Computed values

1. TaN (space group P-6m2), Re dopant on a Ta site (ReTa): optB86b-vdW on r2SCAN geometries (remark: not checked against measurements) solution energy (against bulk Re and bulk Ta) 3.24 eV
2. V2N (space group P-31m), Pd on V's site: PBEsol on r2SCAN geometries (remark: not checked against measurements) solution energy (against bulk Pd and bulk V) 2.97 eV